First-principles data

## interstitial H in non-crystalline InGaZnO₄, charge: +1, species: hydroxyl, metal neighbors of O: Ga 1.92 Å, In 2.21 Å, Zn 2.29 Å, H to next O: 1.84 Å
r²SCAN results
remark: a learned potential made the glass; this method's wavenumbers just missed their lab check
ω(O-H), harmonic stretch: 3405 1/cm
length of the O–H bond: 0.982 Å
Bader charge of the hydrogen atom: 0.60 e